Simulation summary

1. a free-standing (111) film of 5 cation layers cut from polar orthorhombic (Pca21) Hf0.5Zr0.5O2, polar axis c, Hf and Zr in alternate planes, at +3% biaxial strain, bare: PBEsol on r2SCAN+rVV10 geometries (remark: not checked against measurements) parent-crystal energy at the film's strain, referenced to the bulk monoclinic P21/c phase at zero strain 118.1 meV per cation, electron potential energy in vacuum outside the positive polar surface minus that outside the negative one -0.47 eV
2. SiO2 (amorphous, Si-CH3 coverage 4.1 nm⁻²), surface Si atom (bonded to 2 O and C, and to C of the adsorbate; 2.2 Å below the adsorbate-free surface's top heavy atom) beside reacted AlEt3 (split into C4H10Al (on O) and C2H5 (on Si)), θ = 0.69 nm⁻²: r2SCAN+rVV10 (remark: one small patch, and a learned potential made the glass; other products may be lower) smallest bonded Si–O distance 1.64 Å, distance from Si to its farthest bonded O neighbor 1.65 Å, d_Si-C 1.83 Å, bond length between surface Si and adsorbate C 1.88 Å
3. amorphous Al2O3 surface bearing 7.2 OH groups per nm², (cyclopentadienyl)trimethoxohafnium adsorbed, 1.11 nm² supercell, gas pressure 10 Pa: transition-state theory on optB88-vdW//r2SCAN+rVV10 (remark: not checked against measurements; one patch of a glass that a learned potential made; the slab has a lower form) log10 of the equilibrium fractional coverage by the intact molecule at 250 °C, ignoring reactions -0.9
4. NiSi (Pnma, No. 62), Au-for-Si substitution (Au(Si)): r²SCAN q_Bader(Au) -0.51 e, local magnetic moment on Au 0.0 μB, V_rel 6.6 Å^3, shortest gold-nickel distance 2.49 Å, shortest gold-silicon distance 2.62 Å
5. diamond (C), interstitial Ag (Ag(i)) diffusion, path: the lowest for long-range travel, charge 0: HSE06 (remark: a change of spin could lower the barrier; a rival form or path lies close; the same calculation in r2SCAN missed its lab check) lowest principal value of the migration dipole tensor, P_saddle − ⟨P_ground⟩ with the ground state averaged over its orientations (positive when it dilates the lattice) -27.1 eV, intermediate principal value of the saddle-point elastic dipole tensor relative to the orientation-averaged ground state (positive = expansive) 14.9 eV, maximum eigenvalue of the elastic dipole difference P_saddle − ⟨Pgs⟩, with ⟨ ⟩ the average over orientations (positive = expansive) 15.5 eV
6. BF3/β-Si3N4(0001) adsorption system with site densities of 6.0 per nm² for NH2 and 6.0 per nm² for NH, molecularly adsorbed at 0.67 per nm²: r2SCAN+rVV10 (remark: not checked against measurements) binding energy to the surface (negative if bound) -1.49 eV
7. single W atom on free-standing monolayer 1H-MoSe2 with one Se of the top layer substituted by O: RPBE on r2SCAN+rVV10 geometries (remark: the same calculation in r2SCAN+rVV10 missed its lab check; the top is a crossing of two electronic states) saddle-point energy for passing through, measured from the free-atom limit -0.93 eV, energy difference between the penetration transition state and an adatom on the pristine sheet, positive if the transition state is higher 0.04 eV
8. adsorbate-free Ir(111), N atom (in C2H6N; bonded to 2 C, and to Ir of the surface) of reacted Sn(NMe2)4 (split into C6H18N3Sn (on Ir) and C2H6N (on Ir)), θ = 0.98 nm⁻²: r2SCAN ΔSCF on r2SCAN+rVV10 geometries (remark: its lab check passed, but had no case like this; other products may be lower) N 1s core-level binding energy (CLBE, Fermi-level reference, aligned to one measured peak) 397.43 eV
9. Mo(C2H5)I3 on Mo(110): optB88-vdW//rev-vdW-DF2 (remark: the same calculation in rev-vdW-DF2 missed its lab check; some starts fell apart, so it may be short-lived) E_form using solid Mo and CH4, HI and H2 gases as references -5.51 eV
10. interstitial C at the Σ11 (113)[1-10] symmetric tilt grain boundary in L12 Al3Sc, solute coverage of 0.9 nm⁻²: PBEsol (remark: not checked against measurements) lowest segregation energy relative to the same kind of site in bulk Al3Sc (negative if bound) -0.41 eV
11. polar orthorhombic HfO2 (space group Pca2₁), (111)-oriented film under 0% epitaxial (biaxial) strain, coherent switching by the shift-across (SA) path through Pbcm: r²SCAN (remark: not checked against measurements) ΔEsw (switching barrier) 184.4 meV per formula unit, spontaneous polarization Ps (half the switched charge along c) 69.3 μC cm⁻²
12. Al(CH3)3Cl* + NiCl* → Al(CH3)2Cl* + Ni(CH3)Cl* on NiAl(110) (Al/Ni termination): r2SCAN+rVV10//rev-vdW-DF2 (remark: this method puts whole depositions too far uphill) energy of reaction with all species adsorbed separately -1.04 eV